Calculated properties

We ran r2SCAN on Rh3Ir4 in I4/mmm and found that its states at Fermi level with spin-orbit coupling is 0.94 per eV per atom and its cohesive energy with spin-orbit coupling is 5.93 eV/atom.